Computed values

crystal & system & theory & remark & Bader effective charge of the reacting O atom at the reaction's saddle point [e] & Bader effective charge of the reacting Si atom at the reaction's saddle point [e] & Bader effective charge of the reacting H atom at the reaction's saddle point [e] \\
\hline
F-covered SiO2(0001) (α-quartz, 9.7 F/nm²) & etch step (*O)2SiF2 + H(g) → (*O)SiHF2 + *O• (H• breaking the Si-O back bond, from the Si side), computational cell spanning 1.44 nm² in the surface plane & r2SCAN+rVV10 & charges from the smooth valence density & -1.07 & 3.15 & -0.60 \\